Calculations on the Hf_Al–Si_Al center in theta-aluminum(III) oxide (charge +1, spin 1/2, on the Al site with 4 O at a mean 1.77 Å and the Al site with 6 O at a mean 1.93 Å, about Cs symmetry, nucleus: Al with 6 O at 1.84 to 2.01 Å, 4.38 Å from the atom with the most spin) with DD-PBE0 on HSE06 geometries (remark: this charge is never the stable one; the isotropic part lacks core polarization) yield a ²⁷Al Fermi contact coupling A_iso of 28.9 MHz and a ²⁷Al anisotropic hyperfine constant b (A∥ = a + 2b) of 1.42 MHz. With r²SCAN on HSE06 geometries, we obtain for aluminum-site vanadium in AlN (aluminium nitride) (charge 0, spin 1, about C3v symmetry, nucleus: Al with 4 N at 1.88 to 1.90 Å, 3.05 Å from the atom with the most spin, mean of 3 alike) (remark: the isotropic part lacks core polarization) a ²⁷Al Fermi contact coupling A_iso of 9.58 MHz and a ²⁷Al anisotropic hyperfine constant b (A∥ = a + 2b) of 0.80 MHz.